Calculated properties

In₂O₃ in the amorphous state, O atom (of those within 4 Å) whose 1s level changes most at an O vacancy (charge 0); LAK with a full core hole on r²SCAN geometries (remark: such values missed their lab check; a learned potential made the glass; most sites may ionize in a larger cell; some sites aren't minima in HSE06; some sites include a lasting rearrangement of the glass); center of gravity of the O K-edge absorption from 528 to 548 eV (mean of 21 sites, 1 eV broadening, energy scale calibrated to the measured ZnO peak): 538.14 eV; O K-edge absorption centroid (528–548 eV, 1 eV broadening, calibrated to the measured ZnO peak, minimum over 21 sites): 537.61 eV; centre of gravity of the oxygen K-edge X-ray absorption from 528 to 548 eV, with 1 eV broadening and the energy scale set by the measured ZnO peak, largest of 21 site values: 538.62 eV; 1σ(E_centroid) for O K-edge XAS over 21 sites: 0.25 eV; O K-edge XAS centroid (528–548 eV, 1 eV broadening, calibrated to the measured ZnO peak, averaged over the 8 O sites bonded to 3 In): 538.18 eV; O K-edge XAS centroid (528–548 eV, 1 eV broadening, calibrated to the measured ZnO peak, averaged over the 13 O sites bonded to 4 In): 538.11 eV
amorphous In-Ga-Zn oxide (In:Ga:Zn = 1:1:4), random O atom, defect-free; r²SCAN with half a core hole (remark: such values missed their lab check; a learned potential made the glass); O K-edge XAS centroid (528–548 eV, 1 eV broadening, calibrated to the measured ZnO peak), averaged over the 11 sites bonded to 1 Ga and 2 Zn: 538.93 eV; O K-edge XAS centroid (528–548 eV, 1 eV broadening, calibrated to the measured ZnO peak), averaged over the 3 sites bonded to 2 In and 2 Zn: 538.46 eV; center of gravity of the O K-edge absorption from 528 to 548 eV (mean of the 3 sites coordinated to 1 In, 2 Ga and 1 Zn, with 1 eV broadening, energy scale calibrated to the measured ZnO peak): 539.03 eV; center of gravity of the O K-edge absorption from 528 to 548 eV (mean of the 6 sites coordinated to 1 In, 1 Ga and 1 Zn, with 1 eV broadening, energy scale calibrated to the measured ZnO peak): 538.79 eV; center of gravity of the O K-edge absorption from 528 to 548 eV (mean of the 4 sites coordinated to 1 In, 1 Ga and 2 Zn, with 1 eV broadening, energy scale calibrated to the measured ZnO peak): 538.81 eV
non-crystalline In–Ga–Zn oxide with [In]:[Ga]:[Zn] = 4:2:3, O atom (of those within 4 Å) whose 1s level changes most at an O vacancy (charge 0); r²SCAN with half a core hole (remark: such values missed their lab check; a learned potential made the glass; some sites may ionize in a larger cell; some sites include a lasting rearrangement of the glass); O K-edge XAS centroid (528–548 eV, 1 eV broadening, calibrated to the measured ZnO peak), averaged over the 4 sites bonded to 3 In and 1 Zn: 538.24 eV; center of gravity of the O K-edge absorption from 528 to 548 eV (mean of the 4 sites coordinated to 1 In, 1 Ga and 1 Zn, with 1 eV broadening, energy scale calibrated to the measured ZnO peak): 538.98 eV; O K-edge onset shift relative to the same atom without the defect, averaged over 23 sites: -0.38 eV; shift of the O K-edge absorption threshold with respect to the same atom in the absence of the defect, minimum across 23 sites: -1.08 eV; defect-induced shift of the O K-edge XAS onset for the same atom (highest of 23 sites): 0.11 eV; 1σ scatter of the energy shift of the O K-edge XAS onset over 23 sites: 0.29 eV
low-density a-InGaZnO₄ (ρ = 5.24 g/cm³), hydroxyl's O at interstitial H (charge +1); r²SCAN with half a core hole (remark: such values missed their lab check; a learned potential made the glass; some sites aren't minima in HSE06; some sites include a lasting rearrangement of the glass); O K-edge absorption centroid (528–548 eV, 1 eV broadening, calibrated to the measured ZnO peak, minimum over 36 sites): 539.51 eV; centre of gravity of the oxygen K-edge X-ray absorption from 528 to 548 eV, with 1 eV broadening and the energy scale set by the measured ZnO peak, largest of 36 site values: 540.71 eV; 1σ(E_centroid) for O K-edge XAS over 36 sites: 0.27 eV; O K-edge XAS centroid (528–548 eV, 1 eV broadening, calibrated to the measured ZnO peak), averaged over the 5 sites bonded to 1 Ga and 1 Zn: 540.20 eV; O K-edge XAS centroid (528–548 eV, 1 eV broadening, calibrated to the measured ZnO peak, averaged over the 4 O sites bonded to 2 In): 539.91 eV; O K-edge XAS centroid (528–548 eV, 1 eV broadening, calibrated to the measured ZnO peak), averaged over the 6 sites bonded to 2 In and 1 Zn: 539.73 eV
amorphous oxide of In and Zn in the atomic ratio 5:1, O atom (of those within 4 Å) whose 1s level changes most at an O vacancy (charge +2); r²SCAN with a full core hole (remark: such values missed their lab check; a learned potential made the glass; some sites aren't minima in HSE06; some sites include a lasting rearrangement of the glass); O K-edge XAS centroid (528–548 eV, 1 eV broadening, calibrated to the measured ZnO peak), averaged over the 4 sites bonded to 2 In and 1 Zn: 538.51 eV; O K-edge XAS centroid (528–548 eV, 1 eV broadening, calibrated to the measured ZnO peak, averaged over the 7 O sites bonded to 3 In): 538.13 eV; O K-edge XAS centroid (528–548 eV, 1 eV broadening, calibrated to the measured ZnO peak), averaged over the 8 sites bonded to 3 In and 1 Zn: 538.15 eV; O K-edge XAS centroid (528–548 eV, 1 eV broadening, calibrated to the measured ZnO peak, averaged over the 13 O sites bonded to 4 In): 538.11 eV; O K-edge onset shift relative to the same atom without the defect, averaged over 34 sites: -0.22 eV; shift of the O K-edge absorption threshold with respect to the same atom in the absence of the defect, minimum across 34 sites: -1.16 eV